Calculated properties

When I on Si's site in beta-MoSi2 (P6222) is calculated with HSE (remark: this charge state isn't settled), the minimum I–Mo interatomic distance in charge state -1 is 2.60 angstrom, the Δr(I) from the lattice site, q = -1 is 0.18 angstrom, the minimum I–Si interatomic distance in charge state -3 is 2.57 angstrom and the Δr(I) from the lattice site, q = -3 is 0.33 angstrom.